crystal & symmetry & case & functional & theoretical band gap E_g [eV] & observed \\
\hline
tetragonal ZrTa₂ & I4/mmm & - & PBEsol & 0.00 & - \\
SiGe & Imm2 & - & HSE06 & 0.99 & Si0.5Ge0.5 (alloy, amorphous): optical gap = 1.43 eV (film, hydrogenated a-Si,Ge:H, about 50 at.% Ge, magnetron sputtered, Tauc plot) \\
Y2O2Te & I4/mmm & +1% biaxial strain in the (001) plane & GW (G0W0 from PBE) & 2.07 & - \\
4H-silicon & P6₃/mmc & - & PBE0 & 2.00 & Si (cubic, Fd-3m): band gap = 1.11 eV \\
monoclinic TaMo₅N₆ & C2/m & +3% biaxial strain in the (001) plane & PBE & 0.00 & - \\
orthorhombic Ba₂SrSn₃O₉ & Cmmm & - & PW91 & 1.01 & - \\
NaH & Fm-3m & - & HSE06 & 4.81 & - \\
orthorhombic ordered Si₀.₅Sn₀.₅ & Pmma & -0.8% biaxial strain in the (001) plane & PBE0 & 0.00 & - \\
monoclinic ordered Mg₀.₂₅Cd₀.₂₅Zn₀.₅O & Pm & +3.6% uniaxial strain along [010], other dimensions held & HSE06@PBE & 2.27 & - \\
orthorhombic FePtNi₂ & Pmmm & +0.8% biaxial strain in the (001) plane & WC & 0.00 & - \\
ScLuAl2O6 & R3 & - & PBE & 4.70 & - \\
orthorhombic CoPt₂Si₆ & Immm & - & r2SCAN & 0.00 & - \\
CoNiB2 & Pmn21 & -0.5% uniaxial strain along [100] & PBE & 0.00 & - \\
AlAsO4 & I-4 & -0.8% biaxial strain in the (001) plane & HSE06@PBE & 6.37 & - \\
orthorhombic zinc metasilicate & Imm2 & - & PBE & 2.30 & - \\
SnGeS2 & Pmn21 & - & PBE0@PBE & 1.84 & - \\